Calculated properties

r2SCAN meta-GGA gives Ba1 I6 Rb2 Sn1 (R3, no. 146) a highest zone-centre vibration of the computed cell of 104.8 cm⁻¹.

r²SCAN+D3(BJ) gives O2 Rb1 Sc1 (I-42d, no. 122) (at 3 GPa) (remark: without LO-TO splitting) a top optical phonon of 754 cm⁻¹.

r2SCAN meta-GGA gives ordered Zr0.5Ti0.5NbSi (P4mm, no. 99) a volume of 17.4 Å³ per atom.

PET-OMAD-S (machine-learned potential) gives Cd2 Mg1 Se1 Te2 (P3m1, no. 156) a lowest optical phonon at the zone centre (negative if imaginary) of 26.68 cm⁻¹, a mean lattice thermal conductivity at 300 K of 4.042 W/(m K), a lattice thermal conductivity across the c axis at 300 K of 4.439 W/(m K), a lattice thermal conductivity along the c axis at 300 K of 3.249 W/(m K) and a mean lattice thermal conductivity at 300 K with a single isotope of each element of 4.107 W/(m K).

DD-r²SCANH predicts that Al2 In1 P3 (I-4m2, no. 119) has a calculated band gap of 2.41 eV.

DFT (PBEsol) gives KRbNaInF6 (F-43m) a volume of 16.1 Å³ per atom.

BEEF-vdW predicts that BaNa2HfSe3S (Cm) has a mean electron mass of 0.97 electron masses.

r2SCAN meta-GGA gives Cs2 Cu1 F6 Pb1 (Fm-3m, no. 225) (cell parameters taken from Cs2AgPbF6) (remark: doubtful: the result may have an error that comes from the set-up or the analysis; without LO-TO splitting) a top optical phonon of 289 cm⁻¹.

r2SCAN meta-GGA gives AlB2-type MgB2 (P6/mmm, no. 191) (sheared by +1.5% between the [1-100] and [11-20] axes) a density of states within about 0.2 eV of the Fermi level of 0.219 states/eV per atom, a mean Fermi velocity of 8.687 10⁵ m/s, an energy relative to the unstrained cell of 1.286 meV/atom and a shear stress of 2.947 GPa.

optB88-vdW gives Sn1 Te4 Ti1 (P2/m, no. 10) (at 1.5 GPa) a density of states within about 0.2 eV of the Fermi level of 0.564 states/eV per atom.

DFT (PBEsol) gives CdInGaSe2Te2 (C2) (at 4 GPa) a lowest optical phonon at the zone centre (negative if imaginary) of 47.10 cm⁻¹.

MACE-MPA-0 (machine-learned potential) gives Al1 La2 Y1 (P4mm, no. 99) a volume of 30.6 Å³ per atom.